Crystal, Space group, Case, Theory, Remark, Result
Zr2Mo2C3, R-3m, -, DFT (r2SCAN), -, shear elastic modulus 132 GPa; Young's modulus 336 GPa
WReCoB2, Imm2, -, DFT (r2SCAN), -, E_form -0.36 eV per atom
Sr2OI2, Ibam, -, DFT (r2SCAN), -, ε_elec from r2SCAN 3.71
Ba5Bi2O2, P4/mmm, -, HSEsol, -, E_form -1.83 eV per atom
CdAs2, I4122, (211) surface, r²SCAN+rVV10, may be polar, γ_surf 0.79 J m⁻²
SrZrO3, Pnma, -, r²SCAN's bands fitted to HSE06's (with spin-orbit coupling), -, "HSE06 band gap of the underlying bands, including spin–orbit coupling 5.30 eV"
CePtZn, Pnma, (100) slab, DFT (r2SCAN), -, electron work function 2.49 eV
Ca2BiF, P21/c, -, the Bethe-Salpeter equation for an X-ray absorption spectrum (on r²SCAN's bands), -, BSE absorption cross-section at the first F K-edge peak 1.12 Mb
Mg2ZrSn, P4/mmm, -, DFT (r2SCAN), -, shear elastic modulus 53 GPa; Young's modulus 128 GPa
pyrite-type AuSb2, -, -, DFT (PBEsol), -, logarithmic average frequency of the Eliashberg function α²F(ω) with spin-orbit effects 7.5 meV; clean-limit London penetration depth with spin-orbit coupling 51 nm; coherence length ξ of the defect-free superconductor with spin-orbit interaction 2303 nm; λ⟨ω²⟩ with SOC 46 meV²
GeTe2, I-42d, -, "a photodiode's simulation (drift-diffusion, with HSE06's gap and carriers and r²SCAN+rVV10's spectrum)", -, product of 3 dB bandwidth and QE 0.00 GHz; quantum efficiency η at λ = 980 nm 0.00 %
delafossite LuAgO2, -, -, DFT (r2SCAN), -, "largest eigenvalue of κ_lat (r2SCAN, phonon BTE, T = 300 K) 14.96 W/(m K); κL/κL,bulk for a grain size of 50 nm (r2SCAN, 300 K) 48.2 %"
Cu2BeGeTe4, I-4, -, HISS, -, calculated Eg (HISS) 0.94 eV; calculated HISS minimum direct gap minus fundamental gap 0.38 eV
Gd3ZnAlS7, P6_3, (10-10) slab, DFT (r2SCAN), -, γ_surf 0.56 J m⁻²
CdInAsS, R3m, -, r²SCAN's bands fitted to HSE06's (with spin-orbit coupling), -, "HSE06 band gap of the underlying bands, including spin–orbit coupling 0.88 eV"
Ba2GdNbO6 double perovskite, I4/m, -, "r²SCAN with the gap of HSE06, with independent particles", -, extinction coefficient κ of the film at a wavelength of 193 nm 1.23; film n at 193 nm 2.42; absorber thickness for OD = 3 at λ = 193 nm 84 nm